DFT results

## CuCo2 (space group P-6m2)
WC results
magnetization M: 1.09 μB/atom

## MoSSe, two-dimensional structure
HSE06@PBE results
remark: doubtful
ionization energy: 6.16 eV

## CoZnSiO4 (space group Imma), +2% biaxial strain in the (100) plane, other dimensions held
PET-OMat-S (machine-learned potential) results
strain energy per atom: 9.560 meV atom⁻¹
average in-plane stress (tensile positive): 7.157 GPa

## cubic BaCl2
PBE results
electron band mass: 0.40 m₀

## In2BSbAs2 (space group Imm2), ε_biax = -0.75% in the (001) plane
PET-OMAD-S (machine-learned potential) results
mean atomic volume: 24.0 Å³ per atom

## ScInAl2N4 (space group I-4), ε_biax = +1% in the (001) plane
PBE results
ε_⊥ (normal to the (001) plane): -1.395 %

## SrSnHfZrO6 (space group R3m), ε_biax = -1.5% in the (0001) plane
PBE results
lattice parameter a: 5.802 Å
cell parameter along the c axis: 14.83 Å
calculated density: 6.590 g/cm3
average nearest-neighbour interatomic distance: 2.119 Å
shortest bond length from Hf to its first coordination sphere: 1.995 Å
maximum first-shell Hf–neighbour separation r_max: 2.187 Å

## LiCdF3 (space group Pm-3m)
LDA results
mean atomic volume: 15.6 Å³ per atom

## ordered Ta0.5Nb0.5O2 (space group I41md)
PBEsol results
lattice parameter a: 6.973 Å
cell parameter along the c axis: 5.760 Å
calculated density: 8.012 g/cm3
average nearest-neighbour interatomic distance: 2.010 Å

## Hf8C3N3 (space group C2/m), ε_biax = -2% in the (001) plane
r2SCAN results
mean atomic volume: 13.3 Å³ per atom

## Ni5SiAs3 (space group C2/c)
PBE results
largest local spin magnetic moment μ_spin: 0.000 μ_B

## LiMg2 (space group P63/mmc), +1% uniaxial strain along [0001]
PBEsol results
remark: doubtful
mean density of states in a window of roughly ±0.2 eV centred on E_F: 0.386 states/eV per atom